Simulation summary

With r²SCAN, we obtain for cubic ZnS (F-43m) doped with In on 6.25% of the Zn sites (1.6×10²¹ cm⁻³) (without spin-orbit coupling, periodic arrangement of neutral dopant atoms, undoped bulk r2SCAN cell dimensions) (remark: not checked against measurements; its carriers are neither clearly free nor bound) a theoretical band center of the majority-spin In s states within the gap relative to E_VBM of 2.58 eV, a theoretical bottom of the majority-spin indium s level in the gap above the valence band edge of 2.28 eV, a theoretical top of the majority-spin-channel In s defect band in the gap, referenced to the VBM of 2.63 eV, an occupation of the In s level in the gap, majority spin of 97 % and an In character of the majority-spin In s level in the band gap of 44 %.